Calculated properties

HSE06 hybrid DFT run on HfTa2TiO8 [Pm], external pressure of 8 GPa finished: magnetization M = 0.17 μB/atom
r2SCAN meta-GGA run on MgFe6O8 [Fm-3m] finished: magnetization M = 1.47 μB/atom
DFT (PBEsol) run on CoPt2RuSi4 [Pm], external pressure of 4.5 GPa finished: magnetization M = 0.00 μB/atom
PBEsol0 run on orthorhombic PVO4 [Cmcm], ε = -3.6% along [100], all other strain components zero (remark: not the ground state) finished: magnetization M = 0.33 μB/atom
DFT (PBE) run on IrCo2Ni [P3m1], ε = +1% along [1-100], all other strain components zero finished: magnetization M = 1.08 μB/atom
r2SCAN meta-GGA run on VFeC [P3m1], at 8 GPa finished: magnetization M = 0.67 μB/atom
DFT (PBEsol) run on Fe3Se4 [C2/m], +1.6% equibiaxial strain in (010), other strain components zero finished: magnetization M = 0.59 μB/atom; vs lab value: unstrained Fe3Se4 (ordered NiAs type, C2/m): saturation moment per atom = 0.0986 μB
DFT (PBE) run on NaLiFe4O6 [P-3m1] finished: magnetization M = 1.50 μB/atom
DFT (PBEsol) run on CuAlCr4S8 [F-43m], external pressure of 8 GPa finished: magnetization M = 0.84 μB/atom
RPBE run on CrInF5 [Immm] finished: magnetization M = 0.57 μB/atom
optB88-vdW run on SrFe2HfO6 [R3], +3% equibiaxial strain in (0001), other strain components zero finished: magnetization M = 0.00 μB/atom
DFT (PBEsol) run on Ba2Mn2OSe2F2 [I4/mmm], (101)-layered antiferromagnetic order finished: magnetization M = 0.00 μB/atom